Simulation summary

Ba2CaMg (P4mm) | r²SCAN | atomic volume 48.7 Å³/atom
Sc6Al2ON (Fm-3m) | r²SCAN | nearest-neighbour Sc–N distance 2.18 Å | nearest-neighbour Sc–O distance 2.21 Å | nearest-neighbour Sc–Al distance 3.10 Å
RbKTcF6 (P-31c) | r²SCAN | nearest-neighbour Tc–F distance 1.95 Å | nearest-neighbour K–F distance 2.69 Å | nearest-neighbour Rb–F distance 2.81 Å
MnRhSi (P-62m) | r²SCAN | mean Bader atomic volume of manganese 11.0 Å³ | mean Bader atomic volume of rhodium 17.6 Å³ | mean Bader atomic volume of silicon 12.9 Å³